crystal  case  theory  remark  segregation energy from the Cu lattice interior, most stable bulk site as reference (negative = stable segregation) [eV]
Zn diffusion along the coincidence interface of Cu(111) with Ta-terminated WC-type TaN(0001)  matched at 4:3 surface cells, rotated by 30°, TaN strained by -0.6% and -0.6%  r2SCAN  this method missed its lab check; an idealized interface  -0.06
Al diffusion along the Σ7(321)[-111] STGB in fcc Cu  -  r2SCAN  this method missed its lab check  -0.13